Simulation summary

- EuSrTi2O6 in I-42m, tetragonal: PBEsol+SOC net magnetic moment 0.67 μB/atom
- Ni, uniaxial strain ε = +0.75% along [111]: TPSS net magnetic moment 0.65 μB/atom; vs experiment: unstrained Ni (Fm-3m): saturation moment per atom = 0.606 μB (extrapolated to 0 K)
- VMo3Se6Te2 in P3m1: mBEEF net magnetic moment 0.08 μB/atom
- Co3CuAg4 in P4/mmm, tetragonal: PBEsol net magnetic moment 0.65 μB/atom